| compound | space group | system | method | remark | result |
|---|---|---|---|---|---|
| lone potassium atom on a free-standing one-layer 1T-HfSe2 membrane with two Se vacancies, one in each face and as near each other as possible | - | - | r²SCAN+rVV10 | this method missed its lab check; the empty opening is metastable | depth of the deepest binding site below the free-atom energy (positive if bound) 2.44 eV; transition-state energy relative to the isolated atom, for passage through the sheet -0.09 eV; energy at the most stable site relative to bulk K -1.52 eV; formation energy of the pass-through transition state, referenced to bulk K 0.83 eV; energy at the most stable site relative to an adatom on the pristine sheet 0.23 eV; energy of the penetration transition state referenced to the adatom on the pristine sheet 2.57 eV |
| elementary step cyclo[C(C(C)(CH3))CHCHC(CO)CHCH]* + O* -> cyclo[C(C(C)(CH2))CHCHC(CO)CHCH]* + OH* on the Ru(10-11) surface | - | - | rev-vdW-DF2 | - | carbon-hydrogen distance in the activated complex (bond being broken) 1.42 Å; length of the forming H-O bond in the transition state 1.19 Å; imaginary frequency of the transition state (magnitude, rigid slab) 1213 1/cm; q_ads(TS), net Bader charge -2.17 e; ZPVE correction to the forward barrier height -0.14 eV |
| CH3C(CH)O adsorbed on Si-terminated NiSi2(111) | - | - | r²SCAN+rVV10//rev-vdW-DF2 | the same calculation in rev-vdW-DF2 missed its lab check | formation energy relative to CH4(g), H2O(g) and H2(g) 2.59 eV |
| clean (111) surface of platinum | - | reaction HfCp2Cl2 → Hf(C5H5)Cl2* + C5H5* (HfCp2Cl2 = dichlorobis(cyclopentadienyl)hafnium), 1.07 nm² cell, gas at 10 Pa | transition-state theory on rev-vdW-DF2//r²SCAN+rVV10 | this method missed its lab check on sticking probabilities; a lower, reacted state exists; its electronic state is in doubt; the saddle covers only part of the step; the saddle may be that of another motion; with estimated vibrations | base-10 logarithm of the per-site net rate in s⁻¹ at 150 °C, assuming no competing reactions 4.1; base-10 logarithm of the per-site net rate in s⁻¹ at 250 °C, assuming no competing reactions 4.1; base-10 logarithm of the per-site net rate in s⁻¹ at 350 °C, assuming no competing reactions 4.0; base-10 logarithm of the per-site net rate in s⁻¹ at 450 °C, assuming no competing reactions 3.8 |
| amorphous InGaZnO4 of low density (5.24 g/cm³) | - | O atom (bonded to 2 In and 1 Ga; 3.12 Å from the defect) at an O vacancy (charge 0; the missing O was bonded to 1 Ga and 2 Zn; nearest metals Zn at 1.4 Å, Zn at 1.6 Å, Ga at 1.6 Å, Zn at 3.5 Å and Ga at 3.6 Å) | HSE06 on r²SCAN geometries | such values missed their lab check; a learned potential made the glass | nuclear quadrupole coupling constant C_Q of ¹⁷O 5.05 MHz |
| diamond cubic Si | Fd-3m | Cu on Si's site, charge +1, spin 1, about C3v symmetry, nucleus: Si with 4 Si at 2.36 Å, 7.7 Å from the atom with the most spin, mean of 6 alike | r²SCAN on HSE06 geometries | the ground state is unsure; the isotropic part lacks core polarization | isotropic hyperfine interaction with the ²⁹Si nucleus -2.79 MHz; anisotropic part b of the silicon-29 hyperfine interaction (where A∥ = a + 2b) -1.02 MHz |
| Rh | Fm-3m | suspended 1.21 nm diameter [100]-oriented nanowire, 32 atoms per repeat, 300 K, current along the wire | RPBE on rescaled r²SCAN geometries | not checked against measurements; functionals differ widely on its moments | conductance in the ballistic limit (Fermi energy shifted by -0.2 eV) 20.0 G₀; conductance in the ballistic limit (Fermi energy shifted by -0.1 eV) 16.3 G₀; conductance in the ballistic limit (Fermi energy shifted by +0.1 eV) 18.6 G₀; conductance in the ballistic limit (Fermi energy shifted by +0.2 eV) 19.9 G₀ |
| monoclinic ZrO2, space group P21/c, with Ce substituted on 6.25% of the cation sublattice | - | clamped to the polar phase's (001) plane at +2% biaxial strain, in its own lowest orientation, one quasi-random Zr30Ce2O64 cell | PBEsol | not checked against measurements | direction-averaged clamped-strain static permittivity 21.3; static relative permittivity perpendicular to the film, strain fixed, long and twofold axes in-plane 24.0; ε∞ (mean) 5.41; smallest principal value of εr^S (static) 18.2; second-largest principal static permittivity at constant strain 21.6; largest principal low-frequency dielectric constant, clamped (fixed strain) 24.0 |
| amorphous SiO2 surface with an OH density of 4.1 nm⁻² | - | bis(ethylcyclopentadienyl)ruthenium adsorbed on a full inhibitor layer of trimethoxy(phenyl)silane (bound by SiPh(OMe)3 + H* → SiC8H11O2* + CH4O; 2.1 per nm²), 1.45 nm² cell | transition-state theory on optB88-vdW//r²SCAN+rVV10 | not checked against measurements; one patch of a glass that a learned potential made; the slab has a lower form; with estimated vibrations | molecular desorption activation energy from the local Arrhenius slope at 250 °C 0.85 eV; log10(k_des/s⁻¹) for molecular desorption at 150 °C 8.1; log10(k_des/s⁻¹) for molecular desorption at 250 °C 10.0; log10(k_des/s⁻¹) for molecular desorption at 350 °C 11.3 |
| amorphous HfO2 surface with an OH density of 6.7 nm⁻² | - | reaction APTES → Si(OEt)2(C3H8N)* + OEt* (with further changes of bonds; APTES = (3-aminopropyl)triethoxysilane), 1.19 nm² cell | r²SCAN+rVV10 | one patch of a glass that a learned potential made; other bonds change too | newly formed Si-O bond length in the product 1.62 Å; newly formed O-Hf bond length in the product 2.28 Å |
| gas-phase dissociative ionization e⁻ + GeCl3(NEtMe) → GeCl3⁺ + NEtMe + 2 e⁻ | - | - | r²SCAN-D4//ωB97X-D3(BJ) | not checked against measurements | thermodynamic threshold energy at 0 K 11.32 eV |
| gas-phase dissociative ionization e⁻ + TiCp → Ti + Cp⁺ + 2 e⁻ | - | - | B2GP-PLYP-D3(BJ)//ωB97X-D3(BJ) | not checked against measurements; a ground state's spin is unsure | thermodynamic threshold energy at 0 K 11.68 eV |
| H3O⁺-promoted hydrolysis of the Si–O bond of the SiGe oxide model cluster SiF3-OGe(OH)3 in water | - | 3 further explicit waters, etchant at 1 mol/L, associative path | r²SCAN-D4/SMD//B3LYP-D4 | this method missed its lab check; probably too high, as the hydronium must stay beside the bond | Gibbs free energy change at 25 °C on going from the separated reactants to transition state 4 (breaking of the Si-O bond) 54.4 kJ/mol; Gibbs free energy of the product complex relative to the separated reactants at 25 °C 42.4 kJ/mol |
| SiCl2OCH(CH3)2(a) → SiClOCH(CH3)2(a) + Cl(a) on the Si-terminated (111) face of TiSi2, Strukturbericht C54 | - | - | r²SCAN+rVV10//rev-vdW-DF2 | not checked against measurements | energy of reaction with all species adsorbed separately 0.35 eV |
| monoclinic HfO2, space group P21/c, with Ce substituted on 6.25% of the cation sublattice | - | clamped to the polar phase's (111) plane at -2% biaxial strain, in its own lowest orientation, one quasi-random Hf30Ce2O64 cell | HSE06 on r²SCAN+rVV10 geometries | not checked against measurements; the monoclinic phase is strongly distorted | calculated E_gap (counting any defect levels) 4.18 eV |
| SiMe4 adsorbed on hydroxylated monoclinic ZrO2(-111), with 4.5 bridging OH per nm² | - | coverage 0.75 per nm², intact | HSE06-D3//r²SCAN+rVV10 | not checked against measurements | Ead (negative values indicate attraction to the surface) -0.76 eV |
| bare α-Al2O3 (0001) substrate | - | adsorbed product of the step MoCl5 → MoCl4* + Cl*, coverage 0.73 per nm² | r²SCAN on r²SCAN+rVV10 geometries | the product may have lower forms | adsorbate-induced VL shift vs. the surface before adsorption 0.87 eV |
| amorphous multicomponent oxide with In, Ga and Zn cations in a mole ratio of 1:1:4 | - | O atom (of a hydroxyl; neighbours Zn at 1.98 Å (which has 5 O), Zn at 1.99 Å (4 O); H at 0.973 Å; 0.97 Å from the defect) at interstitial H (charge -1; as a hydroxyl; nearest metals Zn at 2.2 Å, Zn at 2.4 Å, Zn at 2.4 Å, Ga at 2.6 Å and In at 2.9 Å) | LAK on r²SCAN geometries | such values missed their lab check; a learned potential made the glass; it may ionize in a larger cell; metals trap two of the electrons, and in HSE06 such forms are almost never as stable as charge +1 | nuclear quadrupole coupling constant C_Q of ¹⁷O -5.89 MHz; EFG asymmetry parameter η 0.69 |
| clean (110) surface of molybdenum | - | reaction AlMe2(OiPr) → AlMe(OiPr)* + Me* (AlMe2(OiPr) = isopropoxodimethylaluminium), 1.12 nm² cell | RPBE//r²SCAN+rVV10 | not checked against measurements | ΔE, separated reactants → adsorbed products, annealed surface -1.32 eV |
| 4H-SiC | P63mc | Fe incorporated on the C sublattice (FeC), 4H polytype, quasi-cubic (k) C site, neutral, Fe relaxed off the site, like an interstitial beside a vacancy | HSE06 (partly with r²SCAN force constants) + T-matrix | not checked against measurements; from a small supercell, whose images affect the defect strongly | resonance frequency for phonon scattering 4.4 THz |
| BN | F-43m | Mn_B at the (111) CTB, a rotation twin, charge -1 | r2SCAN | - | μ(Mn) at the nearest site to the fault plane 3.91 μB; m_Mn away from the fault (bulk-like site) 3.89 μB |
| SiHCl2(ads) → SiHCl(ads) + Cl(ads) on the W(110) surface | - | - | optB88-vdW//rev-vdW-DF2 | not checked against measurements | energy of reaction with all species adsorbed separately -0.91 eV |
| gas-phase reaction RhCp(C2Me2)(CO) → RhCp(C2Me2) + CO | - | C2Me2: 2-butyne | a collision-limit estimate on PBE0-D3(BJ) | not checked against measurements | upper bound on log10(k∞/s⁻¹) at 200 °C 3.0; upper bound on log10(k∞/s⁻¹) at 300 °C 5.5; upper bound on log10(k∞/s⁻¹) at 400 °C 7.3 |
| sinoite (Si2N2O) | - | Ti incorporated on the Si sublattice (TiSi), charge -2, spin 1, about C1 symmetry, nucleus: O with 1 Si at 1.57 Å and 1 Ti at 1.91 Å, 1.91 Å from the atom with the most spin | HSE06 | this charge is never the stable one; the ground state is unsure | net p-electron spin within the atom's projector augmented-wave sphere -0.006 electrons |
| gaseous Re(NMe2) | - | name: (dimethylamido)rhenium | PBE0-D3(BJ)//ωB97X-D3(BJ) | not checked against measurements | vertical ionization potential 6.56 eV; E(neutral) − E(anion) with both at the neutral equilibrium geometry 0.48 eV; adiabatic electron affinity Eea 0.65 eV |
| wurtzite AlN containing 8.33 at.% boron relative to total cations | - | (0001) film at +3% biaxial strain, one quasi-random Al44B4N48 cell, lowest unconstrained path found for polarization reversal in 48 formula units | r²SCAN+rVV10 | - | VTS per cation 20.99 Å^3; c/a at the transition state 1.546; calculated E_gap (at the transition state) 3.99 eV |
| hexagonal GaN | - | Pb incorporated on the Ga sublattice (PbGa), net spin 1 μB at charge 0 and 0 μB at charge -1 | DD-r²SCAN | - | total mass-weighted distortion ΔQ (0/-1) 1.66 amu^½ Å; largest shift in atomic position between the relaxed 0 and -1 charge states 0.23 Å |
| a free-standing (011) film of 8 cation layers cut from polar orthorhombic (Pca21) Hf0.5Zr0.5O2 | - | polar axis c, Hf and Zr in alternate planes, 1×2 cell, with 1 × (F⁻ added on the positive face and O replaced by F on the negative face) per 75 Å² cell | LDA on r²SCAN+rVV10 geometries | not checked against measurements; includes the effect of the field from its faces' net charge; rough, as the bare film leaves this phase | ΔE per added surface charge pair vs. the bare slab (HF consumed, H2O released, ΔE < 0 is favorable) -1.024 eV |
| third intermediate in the aqueous cleavage of the Si-N bond of Si(NH2)(OH)2-NH2 (a cluster model of silicon nitride) by water (helped by H3PO4) | - | 3 further explicit waters, etchant at 1 mol/L, associative path; at this point: adduct | ωB97M-V/SMD//B3LYP-D4 | - | Wiberg bond order between the central Si and the leaving N 0.46; IAO-derived charge of the silicon center 1.85 e; partial charge on the leaving nitrogen from intrinsic atomic orbital analysis -0.78 e |
| B3-type AlN with Yb at 33.3% cation-site occupancy | - | stress-free, one quasi-random Al32Yb16N48 cell | LDA | not checked against measurements | energy difference from the wurtzite phase, E − E_wurtzite 98.3 meV per formula unit |
| CH3CHCH3* → CH3CCH3* + H* on Ni/Si-terminated NiSi(111) | - | - | RPBE//rev-vdW-DF2 | not checked against measurements | energy of reaction with all species adsorbed separately 0.58 eV |
| single silicon adatom on the silicon/titanium-terminated (010) face of FeB-structured TiSi | - | ideal cut | r2SCAN | not checked against measurements; this ideal face wouldn't be stable in equilibrium | E_f,eff (300 °C, stoichiometric bulk reference) -0.39 eV |